Simulation summary

Task: estimate the DFT-PBE result for Cr2 Mg1 O4 in Cmc21 (+1% uniaxial strain along [001]).
Answer: lattice constant a 2.914 Å, lattice constant b 9.359 Å, lattice constant c 9.861 Å, density 4.749 g/cm³, mean distance to the nearest neighbour 1.998 Å and shortest distance from O to its first shell of neighbours 1.978 Å
As measured, unstrained Cr2 Mg1 O4 (spinel, Fd-3m) has a density of 4.43 g/cm³ (given as specific gravity).

Q: What does DFT-PBE give for ordered Ta0.5Nb0.5P in Imm2 (-1% uniaxial strain along [100])?
A: The energy relative to the unstrained cell is 1.272 meV/atom and the uniaxial stress, positive in tension is -2.389 GPa.